DFT results

compound	case	theory	result
transition state of the gas-phase ligand exchange Ti(CH3)2CpCl + Al(CH3)3 → Ti(CH3)3Cp + Al(CH3)2Cl	singlet path	ωB97X-D3(BJ)	breaking Ti–Cl bond length 2.35 Å; bond order (Mayer) of the Ti–Cl bond undergoing cleavage 0.76; breaking Al–C bond length 1.99 Å; bond order (Mayer) of the Al–C bond undergoing cleavage 0.95; bond-forming Ti···C distance 3.20 Å; Mayer bond order (MBO) of the Ti–C bond being formed 0.12
gaseous TiCl3(hmds)⁺	doublet, cation of: (bis(trimethylsilyl)amido)trichlorotitanium	ωB97X-D3(BJ)	distance from central Ti to ligand Cl 2.142 Å; internuclear separation R(Ti–N) 1.983 Å; smallest Cl–Ti–Cl bond angle 108 °; θ_max(Cl–Ti–Cl) 116 °; minimum Cl-Ti-N angle 105 °; largest Cl–Ti–N bond angle 113 °
product complex of the gas-phase ligand exchange TiHCpCl2 + AlH3 → TiH2CpCl + AlH2Cl	singlet	ωB97X-D3(BJ)	Ti–Cl distance (bond broken in the reaction) 4.11 Å; Ti-Cl Mayer bond order (bond broken by the reaction) 0.00; Al–H distance (bond broken in the reaction) 1.72 Å; Al-H Mayer bond order (bond broken by the reaction) 0.48; Ti–H separation for the bond created by the reaction 1.81 Å; bond order (Mayer) of the Ti–H bond formed on going from reactants to products 0.45